Formula; Space group; System; measured; Method; Remark; Result
ordered Mg0.5Zn0.5In2SiN4; Amm2, no. 38; -; -; HSEsol; -; calculated E_g 2.12 eV
FeAlGe; P4/nmm, no. 129; (001)-oriented surface, d_slab = 5.5 Å; -; mTASK; -; WF 3.43 eV
LuPb2; I4/mmm, no. 139; (101)-oriented surface, d_slab = 3.6 Å; -; r²SCAN+rVV10+SOC; -; WF 4.15 eV
zirconium triselenide; P2_1/m, no. 11; B substitutional on Se (site 3 of 3), 1-in-24 replacement; -; MACE-MPA-0 (machine-learned potential); doubtful: it includes the strain energy of another functional's geometry; substitution energy E_sub 3.95 eV
CaNi4Sn6; I-42m, no. 121; -; -; GGA-PBEsol; -; E_form -0.33 eV atom⁻¹
Au3InSbBi; P21/m; (010) surface, 4.1 Å film; -; AM05; -; mean density of states in a window of roughly ±0.2 eV centred on E_F 0.407 states/eV per atom
ordered InTe0.125S0.25Se0.625; P3m1, no. 156; -; -; r²SCAN+D3(BJ); -; "cell length a 4.024 Å; c lattice constant 33.76 Å"
Ag3AsSe4; Pmn2_1, no. 31; W substitutional on As, 1-in-4 replacement; -; r²SCAN; -; "cell length a 8.252 Å; cell parameter along the b axis 7.282 Å; c lattice constant 6.963 Å; average distance from the dopant site to its 4 nearest neighbors 2.343 Å; relative change in mean atomic volume 3.294 %"
ScCu2O4; C2/c, no. 15; La substitutional on Sc, 1-in-4 replacement; -; vdW-DF2; doubtful: the cells may differ in a second way, such as a distortion that only some of them made, so their differences needn't come from the stated change; "mean density of states in a window of roughly ±0.4 eV centred on E_F 0.335 states/eV per atom; spin polarisation in the vicinity of the Fermi level 25.60 %; highest spin moment of any atom 0.394 Bohr magnetons"
Co3Zn; R-3m; -; -; GGA-PBEsol; -; magnetic moment per atom 1.10 μB per atom
ReCr2O6; P42/mnm; (100) surface, 9.0 Å film; -; r²SCAN; -; "mean distance to the closest neighbouring atom 1.873 Å; film thickness measured between the outermost atomic centers 8.693 Å; minimum nearest-neighbour distance 1.782 Å"
MgSc5Se6; C2/m; neutral Se vacancy (site 2 of 2), 36-atom cell; -; HISS; -; mean density of states in a window of roughly ±0.4 eV centred on E_F 0.427 states/eV per atom
WAl5; P6_322, no. 182; Re substitutional on Al (site 2 of 3), x_Re = 10%; -; GGA-PBEsol; -; mean density of states in a window of roughly ±0.4 eV centred on E_F 0.369 states/eV per atom
Fe4Pt2Pd5Ni5; Cm, no. 8; -; -; OFR2; doubtful: it includes the strain energy of another functional's geometry; E_form -0.10 eV atom⁻¹
RuIr2Co2; -; thin film exposing the (0001) face, ~10 Å thick, indexed on the ordered crystal's axes, outermost Ir replaced by Ag; -; HSE06; -; "mean density of states in a window of roughly ±0.2 eV centred on E_F 0.351 states/eV per atom; spin polarisation in the vicinity of the Fermi level -16.62 %; highest spin moment of any atom 2.109 Bohr magnetons"
NaCaIrH6; F-43m, no. 216; -; -; HSE06; -; "calculated width of the largest electronic gap close to E_F 4.818 eV; calculated energy of the lowest unoccupied state relative to the highest occupied state 4.818 eV"
rock-salt lead selenide; -; Na substitutional on Pb, x_Na = 12.5%; undoped PbSe (NaCl type, Fm-3m): band gap = 0.26 eV (at L); LDA; -; "calculated energy of the lowest unoccupied state relative to the highest occupied state 0.000 eV; calculated width of the largest electronic gap close to E_F 0.217 eV"
ordered Sc0.5Ga0.125Al0.375N; Cm, no. 8; C substitutional on N (site 6 of 8), 1-in-24 replacement; -; GGA-PBEsol; -; "net magnetic moment of the simulation cell (spin only) 1 Bohr magnetons; highest spin moment of any atom 0.458 Bohr magnetons"
NbNi2Al5; I4/mmm, no. 139; (100)-oriented surface, d_slab = 3.9 Å; -; r²SCAN+rVV10; doubtful: it includes the strain energy of another functional's geometry; surface formation energy 2.12 J m-2
Zn3STe2; Cc, no. 9; -; -; PET-MAD-S 1.6 (machine-learned potential); -; incompressibility 54 GPa
Fe3Pd5; P4/mmm; (110) surface, 7.6 Å film; -; r²SCAN; doubtful: it includes the strain energy of another functional's geometry; surface formation energy 1.85 J m-2
CaScCu2Ga2; P-3m1; (11-20) surface, 6.4 Å film; -; HSE06; -; mean density of states in a window of roughly ±0.2 eV centred on E_F 0.530 states/eV per atom
TaMo2; P4/mmm, no. 123; (110)-oriented surface, d_slab = 4.5 Å; -; WC; -; WF 4.31 eV
DyAg2In; Fm-3m; (110) surface, 4.9 Å film; -; GGA-PBEsol; -; WF 3.40 eV
Ta4Nb5; I4/mmm; (100) surface, 19.7 Å film; -; GGA-PBEsol; -; mean density of states in a window of roughly ±0.2 eV centred on E_F 1.070 states/eV per atom
L12 Pt3Ag; -; -; -; BLYP; -; mean density of states in a window of roughly ±0.4 eV centred on E_F 0.870 states/eV per atom
Ru6Pt; R-3m; (11-20) surface, 4.0 Å film; -; r²SCAN; -; WF 4.54 eV
Zr3NbBi; -; (001) film, about 11 Å thick (on the ordered crystal's own axes), with Sn for the outermost Bi; -; rMS-RPBEl; -; mean density of states in a window of roughly ±0.2 eV centred on E_F 1.414 states/eV per atom
Y2NiF8; C2/m, no. 12; (110)-oriented surface, d_slab = 5.5 Å; -; HSE03; -; highest spin moment of any atom 1.787 Bohr magnetons
SrTiSi2O7; Cmcm, no. 63; Mo substitutional on Ti, 1-in-4 replacement; -; r²SCAN+rVV10; -; "calculated width of the largest electronic gap close to E_F 3.614 eV; calculated energy of the lowest unoccupied state relative to the highest occupied state 0.646 eV"
Mg14GaSn; Amm2; -; -; r²SCAN; -; "cell length a 10.09 Å; cell parameter along the b axis 6.555 Å; c lattice constant 10.71 Å"
Hf6CuGa2; P-62m; neutral Ga vacancy, 27-atom cell, from the pure elements; -; optB86b-vdW; doubtful: it includes the strain energy of another functional's geometry; E_f 3.18 eV